According to r²SCAN, In₅Ga₂As₇ (#160) has a shear modulus (Hill average) of 31.10 GPa, a Young's modulus (Hill average) of 79.50 GPa, an elastic constant C11 of 105.5 GPa, an elastic constant C12 of 38.77 GPa, an elastic constant C13 of 32.90 GPa and an elastic constant C33 of 117.5 GPa.

At the PET-OMat-S (machine-learned potential) level, CoPtNi2Si5 (P3m1) (remark: without LO-TO splitting) shows a highest zone-center phonon of 397 cm-1.

According to MACE-MPA-0 (machine-learned potential), WOs2Ni (P4/mmm) (on the lattice of WFe2Ni) has an elastic constant C44 of 378.4 GPa, a Poisson's ratio (Hill average) of 0.337, a longitudinal speed of sound in a polycrystal of 7.163 km/s, a transverse speed of sound in a polycrystal of 3.549 km/s and an elastic Debye temperature of 520.9 K.

According to MACE-MPA-0 (machine-learned potential), Nb₂Cu₃Ir (#194) has an elastic constant C44 of 53.68 GPa, a Poisson's ratio (Hill average) of 0.372, a longitudinal speed of sound in a polycrystal of 4.956 km/s, a transverse speed of sound in a polycrystal of 2.235 km/s and an elastic Debye temperature of 309.4 K.